DFT results

Within r²SCAN, interstitial P in zinc-blende InP (F-43m) (charge +1) (remark: such values missed their lab check, which had only other elements; one k-point can split like atoms by about 0.3 eV) is found to have an initial-state P 2p BE shift vs. pristine bulk (one atom, 4.8 Å from defect center) of 0.17 eV. a Si dangling bond (backed by two Ge and one Si) with B in place of the Si near the interface of HfO2/SiO2 on Si0.75Ge0.25(001) strained to Si (0.6 Å into Si$_{0.75}$Ge$_{0.25}$ from interface 4, bottom Si$_{0.75}$Ge$_{0.25}$ (001) face / SiO$_2$) was studied in r²SCAN (remark: one site in one model; the same calculation in HSE06 missed its lab check), where its 0/-1 trap level above the Si$_{0.75}$Ge$_{0.25}$ valence band edge equals 0.33 eV. Within binary-encounter-Bethe (BEB) theory on Hartree-Fock orbitals with an ωB97M-V threshold, gaseous ReO2(OH) (name: hydroxodioxorhenium) (remark: not checked against measurements; Hartree-Fock's electronic state may differ from DFT's) is found to have a total electron ionization cross section at 70 eV of 8.10 Å², a total electron ionization cross section at 100 eV of 8.33 Å², a total electron ionization cross section at 200 eV of 7.20 Å², a total electron ionization cross section at 500 eV of 4.53 Å² and a total electron ionization cross section at 1000 eV of 2.83 Å². the gas-phase dissociation WOCl4(PMe3)⁻ → WCl4(PMe3) + O⁻ was studied in ωB97M-V//ωB97X-D3(BJ) (remark: not checked against measurements), where its D(0 K) equals 7.24 eV. A Ga atom (bonded to 4 O; 3.43 Å from the defect) at interstitial H (charge -1; as H on metal; nearest metals Ga at 1.7 Å, Ga at 2.0 Å, Zn at 2.9 Å, Ga at 2.9 Å and Ga at 3.4 Å) in a-InGaZnO$_4$ (low density, 5.53 g/cc) was studied in HSE06 on r2SCAN geometries (remark: such values missed their lab check; a learned potential made the glass; usually not the lowest form at this charge; includes a lasting rearrangement of the glass), where its ⁷¹Ga C_Q equals 16.0 MHz. Within optB88-vdW//rev-vdW-DF2, the reaction 3 Mo(C6H6)2(g) + 1/3 Si3H8(g) → Mo3Si(s) + 6 C6H6(g) + 4/3 H2(g) (remark: this method missed its lab check, putting depositions too far uphill) is found to have a reaction energy from total electronic energies of -6.05 eV, a reaction free energy at 200 °C with each gas at 1 bar of -8.83 eV, a reaction free energy at 300 °C with each gas at 1 bar of -9.40 eV and a reaction free energy at 400 °C with each gas at 1 bar of -9.97 eV. F on O's site in HfZrO4 (Cmmm) (on the 4g site with 1 Hf + 2 Zr neighbours at a mean 2.10 Å) was studied in HSE (remark: a lower state may be missing; a charge may not be stable; the carriers may be the host's own; a further charge may be stable; this method missed its lab check), where its q$_{min}$ (lowest stable charge state) equals -1 e. the reaction CHCCHCCH* → CHCCHCC* + H* on Al/Ir-terminated IrAl(110) was studied in RPBE//rev-vdW-DF2 (remark: a much lower path may exist), where its reaction barrier measured from the adsorbed reactant equals 1.25 eV.